uncovered cubic TaN(100) in a distorted form, reaction Ru(dmbd)(CO)3 → C9H9O3Ru* + H* (by C-H scission, with the H going to the surface's N; Ru(dmbd)(CO)3 = tricarbonyl(2,3-dimethylbutadiene)ruthenium), 1.54 nm² cell
functional: optB88-vdW//r2SCAN+rVV10
remark: not checked against measurements; a structure isn't fully relaxed; its electronic state is in doubt; the ideal slab's distortion is peculiar to this cell
ΔE_rxn (separated reactants → adsorbed products): -2.12 eV

OH/H-terminated Si(100)-(2×1) (one of each per dimer, all OH on the same side of the dimer row), reaction O-H* + Ru(tmm)(CO)3 → O-Ru(CO)3(tmm·H)* (Ru(tmm)(CO)3 = tricarbonyl(trimethylenemethane)ruthenium), 1.18 nm² cell
functional: r2SCAN+rVV10
remark: not checked against measurements
ΔE_rxn (separated reactants → adsorbed products): -0.59 eV

amorphous MoO3 with 4.1 OH per nm² (a model of molybdenum's native oxide), carrying the product of O-H* + MoO2(acac)2 → O-MoO2(acac)* + Hacac, reaction MoO2(acac)* + H2 → MoHO2* + Hacac, 1.46 nm² cell
functional: HSE06-D3(BJ)//r2SCAN+rVV10
remark: not checked against measurements; one patch of a glass that a learned potential made; the precursor's own reaction is doubtful
overall reaction energy, separated reactants to separated products: 2.09 eV

clean ruthenium (0001) surface, reaction CCTBA → Co2(CO)5(C6H10)* + CO* (CCTBA = dicobalt hexacarbonyl tert-butylacetylene) at a full inhibitor layer of butanethiol (bound by BuSH → C4H9S* + ½ H2; 5.7 per nm²), less one molecule per cell,, 1.57 nm² cell
functional: r2SCAN+rVV10
remark: not checked against measurements; a spectator ligand has slipped on or left its metal; other bonds change too
ΔE_rxn (separated reactants → adsorbed products): 0.66 eV

clean (100) surface of TiN, reaction [C4H10N]* + MoO2Cl2 → Cl* + [C4H10N]MoO2Cl* at a full inhibitor layer of butylamine (bound by BuNH2 → C4H10N* + ½ H2; 5.6 per nm²), less one molecule per cell,, 1.78 nm² cell
functional: optB88-vdW//r2SCAN+rVV10
remark: not checked against measurements; in the adsorbed product the ligand only bridges to the surface
ΔE_rxn (separated reactants → adsorbed products): -4.34 eV

clean NiSi(010) (Pnma setting, b the shortest axis), reaction Mo(CO)6 → Mo(CO)5* + CO*, 1.13 nm² cell
functional: r2SCAN+rVV10
remark: not checked against measurements; the slab has a lower form
ΔE_rxn (separated reactants → adsorbed products): -2.14 eV

hexagonal La2O3(0001) surface with a hydroxyl density of 10.0 OH/nm², reaction [C6H6N]* + MoCl5 → Cl* + [C6H6N]MoCl4 at a full inhibitor layer of aniline (bound by aniline + OH* → C6H6N* + H2O; 3.3 per nm²), 1.20 nm² cell
functional: HSE06-D3(BJ)//r2SCAN+rVV10
remark: not checked against measurements; other bonds change too; the slab has a lower form; the surface has many forms, and lower ones may exist
overall reaction energy, separated reactants to separated products: -1.92 eV

(101)-oriented α-cristobalite SiO2 capped with 4.9 NH2 per nm² of surface, reaction N-H* + Hf(MeCp)2Me(OMe) → N-Hf(MeCp)2Me* + MeOH (Hf(MeCp)2Me(OMe) = methoxo(methyl)bis(methylcyclopentadienyl)hafnium), 1.63 nm² cell
functional: r2SCAN+rVV10
remark: not checked against measurements; the gaseous product is hardly bound there; the slab has a lower form; the surface is metastable, as it has a lower form
ΔE_rxn (separated reactants → adsorbed products): 0.25 eV

clean copper (111) surface, reaction [C2H3O2]* + Ru(chd)(CO)3 → [C2H3O2]Ru(chd)(CO)2* + CO (Ru(chd)(CO)3 = tricarbonyl(1,3-cyclohexadiene)ruthenium) at a full inhibitor layer of acetic acid (bound by AcOH → C2H3O2* + ½ H2; 6.7 per nm²), less one molecule per cell,, 1.48 nm² cell
functional: r2SCAN+rVV10
remark: not checked against measurements
ΔE_rxn (separated reactants → adsorbed products): 1.09 eV
overall reaction energy, separated reactants to separated products: 1.10 eV

Si0.5Ge0.5(100):OH,H with OH on Si and H on Ge in each dimer, alternating sides along the row, reaction MoO2Cl2 → MoOCl2(H)* + O* (in which the surface's Si-Ge bond parts, with what it took from the surface in brackets) at a full inhibitor layer of (dimethylamino)trimethylsilane (bound by SiMe3(NMe2) + H* → SiC3H9* + C2H7N; 3.3 per nm²), 1.22 nm² cell
functional: r2SCAN+rVV10
remark: not checked against measurements; one random arrangement of the alloy; other bonds change too
ΔE_rxn (separated reactants → adsorbed products): 0.18 eV

non-crystalline RuO2 skin on Ru(0001) carrying 3.8 OH groups per nm² (native oxide of ruthenium, modelled), reaction Hf(NMe2)4 → C8H23HfN4* + H* (by C-H scission; Hf(NMe2)4 = tetrakis(dimethylamido)hafnium) at a full inhibitor layer of butanethiol (bound by BuSH + OH* → C4H9S* + H2O; 3.8 per nm²), less one molecule per cell,, 1.57 nm² cell
functional: optB88-vdW//r2SCAN+rVV10
remark: not checked against measurements; its electronic state is in doubt; one patch of a glass that a learned potential made; the reference layer relaxed to a lower form
ΔE_rxn (separated reactants → adsorbed products): -0.55 eV

amorphous Si3N4 surface with 4.3 NH2 nm⁻² and 4.3 NH nm⁻², reaction N-H* + Co(iPr-amd)2 → N-Co(iPr-amd)* + HiPr-amd (Co(iPr-amd)2 = bis(N,N'-diisopropylacetamidinato)cobalt), 2.33 nm² cell
functional: ωB97M-V//r2SCAN+rVV10
remark: not checked against measurements; its edge-sharing tetrahedra may be unusually reactive; one patch of a glass that a learned potential made; the slab has a lower form
ΔE_rxn (separated reactants → adsorbed products): -1.33 eV
overall reaction energy, separated reactants to separated products: -0.18 eV
overall energy change from isolated reactants to isolated products (with annealing of the surface): -0.30 eV
energy required to desorb the gaseous product: 1.14 eV